DFT results

| formula | symmetry | case | method | remark | result | lab value |
|---|---|---|---|---|---|---|
| C2 N2 S3 | Pnma | under an applied pressure of 4 GPa | optPBE-vdW | - | computed direct gap Eg,dir 2.289 eV | - |
| matlockite-type GdOCl | - | under uniaxial strain of -3% in the [001] direction | PBEsol | - | net magnetization 2.33 Bohr magnetons per atom | - |
| ScSi | Pnma | - | r2SCAN | - | ΔEf -0.88 eV/atom | - |
| I1 K1 Ni1 O6 | P312 | - | mTASK | - | absorption edge at α = 10 μm⁻¹ 2.362 eV; reflectivity R(λ = 589 nm) 20.09 %; real part of the complex refractive index at 589 nm 2.622; extinction coefficient at 589 nm 0.072; real part of the complex refractive index at 193 nm 1.255; extinction coefficient at 193 nm 0.666 | - |
| Rh6 V7 | R3̄m | - | r2SCAN | doubtful | calculated density 8.773 g/cm3; avg. NN distance rNN 2.433 Å; a-axis lattice constant 5.096 Å; c-axis lattice parameter 24.60 Å; d_avg (V site to first-shell neighbours) 2.829 Å | - |
| O5 Ta2 | C2/m | under uniaxial strain of +0.8% in the [001] direction | r2SCAN | doubtful: it relaxed to a cell whose proportions differ from the given one's by over 8% | direction-averaged hole mass mh (harmonic mean) 1.273 m0; strain-induced change in total energy -0.060 meV/atom; uniaxial stress (+ tensile, − compressive) 0.052 GPa | - |
| Ag1 P1 Sb2 Se2 | I4̄m2 | lattice parameters set to AgIn₂PSe₂ values | r2SCAN+rVV10 | - | DOS within ~0.2 eV of EF 0.409 states/eV per atom | - |
| Fe3 Sn2 | R3̄m | under an applied pressure of 4.5 GPa | PBEsol | - | a-axis lattice constant 5.196 Å; c-axis lattice parameter 19.11 Å; calculated density 9.029 g/cm3; avg. NN distance rNN 2.539 Å; shortest Fe–neighbor distance in the first coordination shell 2.480 Å; longest center-to-vertex distance in the Fe coordination polyhedron 2.730 Å | Fe3 Sn2 (rhombohedral, R-3m) at ambient pressure: a = 5.344, c = 19.845 Å |